Simulation summary

According to DFT (r2SCAN), Ta3Y on amorphous ZrO2 (remark: a learned potential made the glass; this method failed a lab check: effective work function on HfO₂) has an effective work function of 3.599 eV.
At the DFT (r2SCAN) level, crystalline HfTi/a-Al2O3, interfacial oxygen 2 nm⁻² (remark: a learned potential made the glass; this method failed its lab check) shows an effective work function of 3.588 eV.
At the DFT (r2SCAN) level, CoZn/a-ZrO2 (remark: a learned potential made the glass; this method failed a lab check: effective work function on HfO₂) shows an effective work function of 3.828 eV.
According to DFT (r2SCAN), largely disordered Ru3Pb/a-HfO2, interfacial oxygen 2 nm⁻² (remark: a learned potential made the glass; this method failed its lab check) has an effective work function of 4.776 eV.
According to DFT (r2SCAN), crystalline AlW on amorphous ZrO2 with 7 O/nm² between them (remark: a learned potential made the glass; this method failed its lab check) has an effective work function of 3.991 eV.
According to DFT (r2SCAN), La3Pt on amorphous HfO2 (remark: a learned potential made the glass; this method failed a lab check: effective work function on HfO₂) has an effective work function of 3.299 eV.
At the DFT (r2SCAN) level, crystalline Pd3V/a-ZrO2 (remark: a learned potential made the glass; this method failed its lab check) shows an effective work function of 4.539 eV.
According to DFT (r2SCAN), Zr3Si/a-ZrO2 (remark: a learned potential made the glass; this method failed a lab check: effective work function on HfO₂) has an effective work function of 3.674 eV.
At the DFT (r2SCAN) level, largely disordered Al3Ni/a-HfO2, interfacial oxygen 4.5 nm⁻² (remark: a learned potential made the glass; this method failed its lab check) shows an effective work function of 3.337 eV.
According to DFT (r2SCAN), crystalline TaTiC2/a-ZrO2, interfacial oxygen 7 nm⁻² (remark: a learned potential made the glass; this method failed its lab check) has an effective work function of 3.819 eV.
According to DFT (r2SCAN), AgIr/a-SiO2 (remark: a learned potential made the glass) has an effective work function of 3.990 eV, a work function of the parted electrode of 4.073 eV and a unrelaxed work of separation of 0.302 J/m².
At the DFT (r2SCAN) level, W3Fe/a-Al2O3 (remark: a learned potential made the glass; this method failed a lab check: effective work function on HfO₂) shows an effective work function of 4.048 eV.